Computed values

AgS2Cl6 (P-1)
functional: r²SCAN+rVV10
theoretical direct gap E$_{g}$^dir: 0.47 eV

cubic CsRbO (F$\bar{4}$3m)
functional: hybrid DFT (HSE06)
theoretical direct gap E$_{g}$^dir: 3.42 eV

monoclinic SrMnSi$_{2}$O$_{6}$ (C2/c)
functional: r²SCAN+U
largest local moment: 4.26 Bohr magnetons
saturation magnetisation μ_0M_s: 0.00 T
min(E$_{non}$-FM) − E$_{FM}$: -2 meV per magnetic atom

tetragonal Ca$_{2}$H(BH$_{4}$)$_{3}$ (I$\bar{4}$m2)
functional: hybrid DFT (HSE06)
theoretical E$_{g}$: 4.3 eV

monoclinic AlSbOF$_{4}$ (P2$_{1}$)
functional: DFT (r2SCAN)
net magnetic moment μ: 0.0 Bohr magnetons per atom

Ra2SrP2 (P-3m1)
functional: HSEsol
theoretical E$_{g}$: 0.9 eV

cubic perovskite strontium cobaltate, double counting: following, kelvin: 600
functional: PBEsol+DMFT at 600 K
magnetic-ion share of the DMFT DOS at the gap edge where that share is smaller (0 if gapless or if a wide band sets the gap): 0.0 %

tetragonal Mg$_{2}$Rh (I4/mmm)
functional: DFT (r2SCAN)
density ρ: 4.97 g cm⁻³
signed distance to the hull of all other phases (positive above): -35 meV atom⁻¹
E$_{coh}$: 3.38 eV per atom
N(E$_{F}$): 0.30 per eV per atom